Si(111), with one H on each top Si atom, after 7.8 exchanges per nm² of H for Br, one impact of a neutral 25 eV Ar atom, incident along the normal, aimed at a point 0.1 Å from the highest Si atom, on a line that passes 0.10 Å from Br 2.2 Å above the top and 0.10 Å from Si at the top, slab at 0 K, depths below the host's highest atom, negative above it by r²SCAN molecular dynamics (remark: one trajectory, not a mean) => depth of the impinging particle after 48.1 fs of simulation time -4.31 Å